Simulation summary

compound; symmetry; system; functional; remark; highest Γ-point phonon frequency [cm-1]
Mn2OsSi; F-43m; -; SevenNet-l3i5 (machine-learned potential); without LO-TO splitting; 284
Cs2InCrCl6; Fm-3m; -; PET-OMat-S (machine-learned potential); "not the ground state; without LO-TO splitting"; 267
Ba2BiI; R-3m; -; DFT (PBEsol); without LO-TO splitting; 102
Ti6NbAl5; P2/m; -; MACE-MPA-0 (machine-learned potential); without LO-TO splitting; 298
trirutile lithium hexafluorotitanate; -; pressurized to 6 GPa; DFT (PBEsol); without LO-TO splitting; 728
inverse perovskite La3InN; -; biaxial ε∥ = +1.5%, (001) plane; AM05; without LO-TO splitting; 335
GaBN2; P-6m2; -; rev-vdW-DF2; without LO-TO splitting; 1035
LiNbIrAl; F-43m; -; WC; without LO-TO splitting; 449
MnNi3S4; P-43m; -; vdW-DF-C09; without LO-TO splitting; 426
Sr2BiTaO6; Fm-3m; -; MACE-MPA-0 (machine-learned potential); without LO-TO splitting; 791
ScRh4In3; Pmmm; -; PET-OMat-S (machine-learned potential); without LO-TO splitting; 233
Ti8V; I4/mmm; -; MACE-MPA-0 (machine-learned potential); without LO-TO splitting; 172
Pd7Al; Fm-3m; -; GFN1-xTB (tight binding); without LO-TO splitting; 212
LiHfRhPb; F-43m; -; DFT (PBEsol); without LO-TO splitting; 371
BaCdIn; C2/m; -; PET-OMat-S (machine-learned potential); without LO-TO splitting; 116
Co5PtNi2; I4/mmm; -; PET-OMat-S (machine-learned potential); without LO-TO splitting; 243
BaSr4La4; I4/mmm; -; DFT (PBEsol); without LO-TO splitting; 107
Ca4Ir2Pt2AlGa; C2; -; MACE-MPA-0 (machine-learned potential); without LO-TO splitting; 326
SrCd2As2; P-3m1; -; DFT (r2SCAN); without LO-TO splitting; 166
PbSi5C3Ge3; P3m1; -; PET-MAD-S 1.6 (machine-learned potential); without LO-TO splitting; 829
BeCo2Si; P4/mmm; -; hybrid DFT (HSE06); without LO-TO splitting; 552
Ru3Ir2Co5; P3m1; -; PET-OMat-S (machine-learned potential); without LO-TO splitting; 276
Li3Hg2In3Se8; P-4; -; DFT (PBEsol); without LO-TO splitting; 346
Ag5Al2; P-1; -; PET-OMat-S (machine-learned potential); without LO-TO splitting; 234
KBaMo6Se6; P-6; -; DFT (PBEsol); without LO-TO splitting; 290
CdBeSSe; R3m; -; PET-OMat-S (machine-learned potential); without LO-TO splitting; 608
Pt2TeSe6; P-31m; -; optB88-vdW; "doubtful: it relaxed to a cell whose proportions differ from the given one's by over 8%; without LO-TO splitting"; 203
Ba3ZnO4; R-3c; -; DFT (PBEsol); without LO-TO splitting; 569
Au2CuPbTe4; I-42m; -; hybrid DFT (HSE06); without LO-TO splitting; 166
BaLi2O2; I4_1/amd; -; WC; without LO-TO splitting; 740
CrFeH; Pmma; -; SevenNet-l3i5 (machine-learned potential); without LO-TO splitting; 1473
Pb7Si4C3; R3m; -; PET-OMat-S (machine-learned potential); without LO-TO splitting; 759